First-principles data

| Compound | Symmetry | Case | Functional | Remark | Total (electronic + ionic) dielectric constant | experimental value |
|---|---|---|---|---|---|---|
| CdIn₂SiO₆ | R3, #146 | - | DFT-PBEsol | - | 14.7 | - |
| beryllium copper gallium sulfide BeCuGaS₃ | Cm, #8 | - | DFT-PBEsol | - | 9.7 | - |
| LiAg₂NbSe₃S | Cm, #8 | - | DFT-PBEsol | - | 5.5 | - |
| ordered In₀.₂₅Ga₀.₂₅Al₀.₅P | I4̄, #82 | - | BLYP | - | 12.3 | - |
| ordered Cd₀.₂₅Zn₀.₇₅WO₄ | P2, #3 | under biaxial strain of +2% in the (100) plane | DFT-PBEsol | - | 21.8 | - |
| AgZnPO₄ | I4̄, #82 | under biaxial strain of +0.8% in the (001) plane | DFT (r2SCAN) | - | 6.7 | - |
| SiO₂ | I4̄, #82 | - | r²SCAN+D3(BJ) | - | 3.6 | SiO2 (amorphous, fused quartz): static permittivity = 3.9 (at 1 MHz) |
| rubidium lithium cadmium oxide RbLiCdO₂ | C2/m, #12 | under biaxial strain of +1% in the (001) plane | DFT-PBEsol | - | 9.8 | - |
| CaZn₂TeO₆ | R3, #146 | - | r²SCAN+D3(BJ) | - | 14.6 | - |
| CsRb2RhF6 | R-3 | - | DFT (LDA) | - | 5.5 | - |
| RbK₂H₂F | I4/mmm, #139 | under biaxial strain of -0.75% in the (001) plane | DFT-PBEsol | - | 7.6 | - |
| Ba2ZnTe2F2 | P-4m2 | +3.38% shear strain between [001] and [100] | DFT (r2SCAN) | - | 12.1 | - |
| post-aragonite SrCO₃ | - | - | DFT-PBEsol | - | 24.0 | SrCO3 (phase not stated): static permittivity = 8.85 (291 K, at 0.2 MHz) |
| LiLu2NbO6 | R3 | on the lattice of LiLa2NbO6 | DFT (r2SCAN) | - | 24.7 | - |
| NaAg3Cl3Br | P4/mmm | - | DFT (r2SCAN) | - | 11.2 | - |
| RaMgPH | P3m1, #156 | under biaxial strain of +1% in the (0001) plane, other dimensions fixed | DFT-PBEsol | - | 15.6 | - |
| RbKAlF5 | Pmmm | +4.5% shear strain between [010] and [100] | DFT (r2SCAN) | - | 5.2 | - |
| lithium silver tantalum selenide LiAgTa₂Se₆ | R3, #146 | - | DFT-PBEsol | doubtful: two programs disagree under PBEsol | 50.5 | - |
| lutetium bismuth oxide LuBiO₃ | R3̄, #148 | pressure: 4 GPa | DFT-PBEsol | - | 25.3 | - |
| SiSe₂ | P3₂21, #154 | - | DFT-PBEsol | - | 11.4 | - |
| YLuPdZnO6 | R3 | - | DFT-PBEsol | - | 18.7 | - |
| beryllium selenide BeSe | P4₂/mnm, #136 | - | DFT (r2SCAN) | - | 7.3 | - |
| Ca₂TlIO₆ | R3, #146 | - | DFT (r2SCAN) | - | 11.1 | - |
| calcium indium lead iodide CaIn₂PbI₆ | R3, #146 | - | DFT (r2SCAN) | - | 15.5 | - |
| Th₂NAsO | P3m1, #156 | under biaxial strain of +1.5% in the (0001) plane, other dimensions fixed | DFT (r2SCAN) | - | 27.0 | - |
| chalcopyrite LiAlTe₂ | - | - | DFT-PBEsol | - | 8.4 | - |
| Mg₆Se₅O | P31m, #157 | - | DFT-PBEsol | - | 8.0 | - |
| Cs₂SeI₄ | I4/mmm, #139 | under biaxial strain of +2.4% in the (001) plane | DFT (r2SCAN) | - | 6.7 | - |
| sodium aluminum selenide NaAlSe₂ | I4/mcm, #140 | - | DFT (r2SCAN) | - | 12.6 | - |
| Na2PdH6 | Fm-3m | +2% uniaxial strain along [001] | DFT (r2SCAN) | - | 7.2 | - |
| ordered PbSbO₂I₀.₅Br₀.₅ | Pm, #6 | - | DFT-PBEsol | - | 23.4 | - |
| BaSiN₂ | I4̄2d, #122 | under biaxial strain of +2.4% in the (110) plane | DFT-PBEsol | - | 30.3 | - |